Crystal & Symmetry & Case & Method & DOS near E$_{F}$ (about ±0.2 eV) [states/eV per atom] \\
\hline
(110)-oriented cubic YB$_{6}$ surface & Pm$\bar{3}$m & 14.4 Å slab & hybrid DFT (HSE06) & 0.141 \\